Compound; Space group; Method; Result
C14H14N4S2; P2_1/c, no. 14; r2SCAN+rVV10; "electron density of states mass 1.6 m_e; effective density of conduction states at 300 K 5e+19 per cm³; distance to the next conduction band 0.00 eV; hole mass 22 m_e; hole density of states mass 14 m_e; effective density of valence states at 300 K 1.3e+21 per cm³"
K2AgCl4; P4/mmm, no. 123; r2SCAN+rVV10; "electron density of states mass 15 m_e; effective density of conduction states at 300 K 1.4e+21 per cm³; distance to the next conduction band of its spin 3.07 eV; hole mass 4.3 m_e; hole density of states mass 10 m_e; effective density of valence states at 300 K 8.5e+20 per cm³"
Li4Tb3SbS8; R-3m, no. 166; DFT (r2SCAN); "electron density of states mass 0.96 m_e; effective density of conduction states at 300 K 2.4e+19 per cm³; distance to the next conduction band 0.00 eV; hole mass 0.63 m_e; hole density of states mass 1.9 m_e; effective density of valence states at 300 K 6.7e+19 per cm³"
K2BaNp2S7; I4/mmm, no. 139; r2SCAN+rVV10; "electron density of states mass 5.2 m_e; effective density of conduction states at 300 K 3e+20 per cm³; distance to the next conduction band of its spin 0.11 eV; hole mass 1.5 m_e; hole density of states mass 2.1 m_e; effective density of valence states at 300 K 7.4e+19 per cm³"
CaBi2F8; C2/m; DFT (r2SCAN); "electron density of states mass 1.5 m_e; effective density of conduction states at 300 K 4.7e+19 per cm³; distance to the next conduction band 1.14 eV; hole mass 2.2 m_e; hole density of states mass 3.7 m_e; effective density of valence states at 300 K 1.8e+20 per cm³"
Rb3Na2I3Cl2; I4/mmm, no. 139; r2SCAN+rVV10; "electron density of states mass 0.37 m_e; effective density of conduction states at 300 K 5.6e+18 per cm³; distance to the next conduction band 0.69 eV; hole mass 2.8 m_e; hole density of states mass 5.6 m_e; effective density of valence states at 300 K 3.3e+20 per cm³"
SrTeS3; P2_1/m, no. 11; r2SCAN+rVV10; "electron density of states mass 0.29 m_e; effective density of conduction states at 300 K 4e+18 per cm³; distance to the next conduction band 0.83 eV; hole mass 0.75 m_e; hole density of states mass 1.0 m_e; effective density of valence states at 300 K 2.6e+19 per cm³"
alpha-CoC2O4·2H2O; -; r2SCAN+U+rVV10; "electron density of states mass 4.1 m_e; effective density of conduction states at 300 K 2.1e+20 per cm³; distance to the next conduction band of its spin 0.06 eV; hole mass 13 m_e; hole density of states mass 12 m_e; effective density of valence states at 300 K 1.1e+21 per cm³"
CsKGeTeS2; C2/m; r2SCAN+rVV10; "electron density of states mass 1.1 m_e; effective density of conduction states at 300 K 2.9e+19 per cm³; distance to the next conduction band 0.57 eV; hole mass 1.5 m_e; hole density of states mass 1.4 m_e; effective density of valence states at 300 K 4.4e+19 per cm³"
CsBiSeS; R3m, no. 160; r2SCAN+rVV10; "electron density of states mass 0.29 m_e; effective density of conduction states at 300 K 4e+18 per cm³; distance to the next conduction band 1.43 eV; hole mass 1.7 m_e; hole density of states mass 7.0 m_e; effective density of valence states at 300 K 4.6e+20 per cm³"
C3H10Cl2N2Pd; Pbcm, no. 57; r2SCAN+rVV10; "electron density of states mass 2.5 m_e; effective density of conduction states at 300 K 1e+20 per cm³; distance to the next conduction band 0.00 eV; hole mass 1.5 m_e; hole density of states mass 4.9 m_e; effective density of valence states at 300 K 2.7e+20 per cm³"
Na3Pm2YSe6; C2/m, no. 12; r2SCAN+rVV10; "electron density of states mass 1.3 m_e; effective density of conduction states at 300 K 3.6e+19 per cm³; distance to the next conduction band 0.36 eV; hole mass 1.0 m_e; hole density of states mass 2.0 m_e; effective density of valence states at 300 K 7.1e+19 per cm³"